DFT results

Calculations on Re substituting for Ta in W2Ta (space group P-3m1) (1 in 9) with LAK (remark: doubtful) yield a density of states within about 0.4 eV of the Fermi level of 0.444 states/eV per atom.

With GFN1-xTB (tight binding), we obtain for TaMo3S8 (space group Pmm2) a density of states within about 0.4 eV of the Fermi level of 0.296 states/eV per atom.

With PBEsol, we obtain for a neutral P vacancy (site 2 of 2) in Ga3P2Sb (space group P3m1, no. 156) (24 atoms per supercell) a density of states within about 0.4 eV of the Fermi level of 0.141 states/eV per atom.

Calculations on Al4Ti (space group Immm, no. 71) with PBE yield a density of states within about 0.4 eV of the Fermi level of 0.654 states/eV per atom.

Calculations on a Bi substitutional on Zr in TiZr2N3 (space group I4/mmm, no. 139) (substituted fraction x = 1/10) with LAK yield a density of states within about 0.4 eV of the Fermi level of 0.363 states/eV per atom.

With LDA (VWN), we obtain for Nb2Ti2ZrHfN6 (space group C2, no. 5) a density of states within about 0.4 eV of the Fermi level of 0.393 states/eV per atom.

Calculations on a neutral Hf vacancy in B1 HfN (32 atoms per supercell) with PBEsol yield a density of states within about 0.4 eV of the Fermi level of 0.289 states/eV per atom.

Calculations on AgCuIn4 (space group I422) with r²SCAN+D4 yield a density of states within about 0.4 eV of the Fermi level of 0.356 states/eV per atom.

Calculations on a neutral Al vacancy in LiRhAl2 (space group Fm-3m) (32-atom cell) with PBEsol yield a density of states within about 0.4 eV of the Fermi level of 0.372 states/eV per atom.

With PBEsol, we obtain for a neutral C vacancy in Zr3CN (space group R3c, no. 161) (30 atoms per supercell) a density of states within about 0.4 eV of the Fermi level of 0.643 states/eV per atom.

With PBE, we obtain for a Cd substitutional on Ag (site 1 of 2) in Sn2Cu3Ag3 (space group Pmm2, no. 25) ((100) biaxial strain ε_∥ = -0.75% (ordered-cell indexing), 16.7% Cd) a density of states within about 0.4 eV of the Fermi level of 0.241 states/eV per atom.

Calculations on a neutral Se vacancy (site 2 of 3) in Sn4S4Se3Te (space group P3m1, no. 156) (36 atoms per supercell) with LDA yield a density of states within about 0.4 eV of the Fermi level of 0.183 states/eV per atom.

Calculations on Sn substituting for Al (5-fold site) in LaAgAl3 (space group I4mm) (1 in 27) with PBE yield a density of states within about 0.4 eV of the Fermi level of 0.317 states/eV per atom.

With RPBE, we obtain for a Sr substitutional on Sc in Cu4ScY3 (space group Im-3m, no. 229) (substituted fraction x = 1/4) a density of states within about 0.4 eV of the Fermi level of 0.752 states/eV per atom.

With optB88-vdW, we obtain for a neutral Si vacancy (next to 2 Nb, 5 Si and 3 W) in NbWSi4 (space group C2/m) (36-atom cell) a density of states within about 0.4 eV of the Fermi level of 0.357 states/eV per atom.

Calculations on a neutral lattice vacancy (site 1 of 2) in 9R Li (space group R-3m, no. 166) (48 atoms per supercell) with LAK yield a density of states within about 0.4 eV of the Fermi level of 0.410 states/eV per atom.

Calculations on PtWTe4 (space group P2_1/m, no. 11) with PBE yield a density of states within about 0.4 eV of the Fermi level of 0.422 states/eV per atom.

With PBE, we obtain for a neutral C vacancy (next to 3 Si and 1 Ta) in NbTaSi2C4 (space group P3m1, no. 156) (32 atoms per supercell) a density of states within about 0.4 eV of the Fermi level of 0.432 states/eV per atom.

With WC, we obtain for a Ga substitutional on Sn (site 3 of 3) in Ge5Sn3 (space group Pm, no. 6) (16.7% Ga doping) a density of states within about 0.4 eV of the Fermi level of 0.158 states/eV per atom.

With r²SCAN, we obtain for a neutral Si vacancy in B2 SiRu (32 atoms per supercell) a density of states within about 0.4 eV of the Fermi level of 0.239 states/eV per atom.

Calculations on a neutral lattice vacancy in P (space group Cmce, no. 64) (48 atoms per supercell) with r²SCAN yield a density of states within about 0.4 eV of the Fermi level of 0.094 states/eV per atom.

With r²SCAN, we obtain for a neutral Hf-on-Zr antisite in HfZrN (space group Pmn21) (24-atom cell) a density of states within about 0.4 eV of the Fermi level of 0.410 states/eV per atom.

Calculations on a B substitutional on N in B1 ZrN (substituted fraction x = 1/16) with r²SCAN yield a density of states within about 0.4 eV of the Fermi level of 0.312 states/eV per atom.

With vdW-DF-cx, we obtain for SnCSi6 (space group R3m) a density of states within about 0.4 eV of the Fermi level of 0.136 states/eV per atom.